Computed values

formula  symmetry  case  functional  result
C$_2$SiTi  R3m  +2% (0001) biaxial strain, out-of-plane dimension fixed  PET-MAD-S 1.6+D3(BJ) (machine-learned potential)  lowest optical-branch frequency at the BZ center (negative for an imaginary mode) 204.3 cm^-1
sinoite (N$_2$OSi$_2$)  -  -  DFT-PBEsol  lowest optical-branch frequency at the BZ center (negative for an imaginary mode) 175.5 cm^-1; Tr(κ$_L$)/3 at 300 K 77.15 W m⁻¹ K⁻¹; average κ$_L$ at 300 K (isotopically pure) 78.33 W m⁻¹ K⁻¹
AsGaP$_2$Sb$_2$  I-4m2  -  PET-MAD-S 1.6 (machine-learned potential)  lowest optical-branch frequency at the BZ center (negative for an imaginary mode) -49.42 cm^-1
hcp Hf  -  P = 4.5 GPa  DFT-PBE  lowest optical-branch frequency at the BZ center (negative for an imaginary mode) 84.34 cm^-1